Computed values

According to r²SCAN+rVV10 shifted to the HSE06 gap, triclinic C20H22Br2N2O2 (P-1) has a lowest photon energy with direct absorption coefficient α_dir ≥ 1 μm⁻¹ of 3.33 eV, a computed absorption onset energy minus bandgap of 0.10 eV, a lowest photon energy with direct absorption coefficient α_dir ≥ 10 μm⁻¹ of 3.73 eV, a linear absorption coefficient (direct transitions, 589 nm) of 0.00 per μm and a maximum theoretical PV efficiency for a 0.5-micrometer-thick absorber (direct absorption only) of 2.0 %. At the DFT (r2SCAN) level, CsP3O8 (P-3) shows a Vzz at the Cs nucleus of 1.62 ×10²¹ V/m², a cesium electric field gradient (EFG) asymmetry parameter of 0.00, a Cs quadrupolar coupling constant CQ (absolute value) of 0.134 MHz and a maximum cesium nuclear quadrupole resonance (NQR) frequency of 0.029 MHz. At the DFT (r2SCAN) level, Rb2KIrO6 (Fm-3m) shows an average Rb Bader charge of 0.90 e, an average K Bader charge of 0.86 e, an average Ir Bader charge of 2.78 e and an average O Bader charge of -0.90 e. According to DFT (r2SCAN), cubic NiCoTi4 (F-43m) has an interstitial electron count per f.u. of 0.03. At the r²SCAN+rVV10 shifted to the HSE06 gap level, CsYCoS3 (Cmcm) shows a computed absorption onset energy minus bandgap of 0.07 eV, a lowest photon energy with direct absorption coefficient α_dir ≥ 10 μm⁻¹ of 2.80 eV, a linear absorption coefficient (direct transitions, 589 nm) of 0.00 per μm and a maximum theoretical PV efficiency for a 0.5-micrometer-thick absorber (direct absorption only) of 10.5 %. At the DFT (r2SCAN) level, monoclinic MoSr2O5 (C2/m) shows a CBM effective mass of 8.90 m_e. At the r²SCAN+rVV10 level, NaYPaS4 (Imma) shows a computed minimum direct energy gap of 0.43 eV and a bandgap calculated with spin–orbit coupling (SOC) of 0.26 eV. At the DFT (r2SCAN) level, Pd4In3Ga (P4/mmm) shows a Pd 4d partial density of states at the Fermi level per eV per Pd atom of 0.22, an In 5s partial density of states at the Fermi level per eV per In atom of 0.11, an In 5p partial density of states at the Fermi level per eV per In atom of 0.29, a Ga 4s partial density of states at the Fermi level per eV per Ga atom of 0.17 and a Ga 4p partial density of states at the Fermi level per eV per Ga atom of 0.28. According to r²SCAN+rVV10, tetragonal In2Ba4Te2Se5 (P4/mbm) has a number of 5p electrons per barium atom in filled states of 6.0, an occupied Ba 5p band center relative to the valence band maximum of -12.57 eV, a number of 5s electrons per indium atom in filled states of 1.0, an occupied In 5s band center relative to the valence band maximum of -5.92 eV, a number of 5p electrons per indium atom in filled states of 1.7 and a number of 5s electrons per tellurium atom in filled states of 1.8. According to DFT (r2SCAN), orthorhombic PtZr3P (Cmcm) has a reflectivity (450 nm) of 41 %, a reflectivity (550 nm) of 54 %, a reflectivity (633 nm) of 60 % and a reflectivity (650 nm) of 60 %. At the r²SCAN shifted to the HSE06 gap level, orthorhombic LaRbF4 (Pnma) shows a n(0) of 1.52, a high-frequency relative permittivity of 2.30, a real part of the complex refractive index at 589 nm of 1.52, a birefringence in the long-wavelength limit of 0.009, a birefringence at 589 nm of 0.009 and an Abbe number Vd of 100. At the DFT (r2SCAN) level, Chevrel-phase Mo6DySe8 shows a shear modulus G of 39.5 GPa, an E of 102 GPa, a transverse contraction ratio of 0.29, a D_calc of 7.38 g/cm3, a bulk modulus −V(∂P/∂V) of 77.0 GPa and a universal anisotropy factor AU of 1.0. At the DFT (r2SCAN) level, rhombohedral Ir4MgSc3 (R-3m) shows an enthalpy of formation of -0.96 eV/atom. According to r²SCAN shifted to the HSE06 gap, pure-silica chabazite (SiO2) (R-3m) has a n(0) of 1.33, a high-frequency relative permittivity of 1.76, a real part of the complex refractive index at 589 nm of 1.33, a birefringence in the long-wavelength limit of 0.000, a birefringence at 589 nm of 0.000 and an Abbe number Vd of 85. As measured, SiO2 (amorphous, fused quartz) has a refractive index of 1.46 (visible). As measured, SiO2 (quartz (amethyst), P3121) has a size of the birefringence of 0.009 (single crystal). As measured, SiO2 (α-quartz, P3121) has an electronic permittivity of 2.4. According to DFT (r2SCAN), V14WCr (Cmmm) has a volume per atom of 13.4 Å^3/atom. At the DFT (r2SCAN) level, half-Heusler RuHfSb shows a volume per atom of 20.7 Å^3/atom.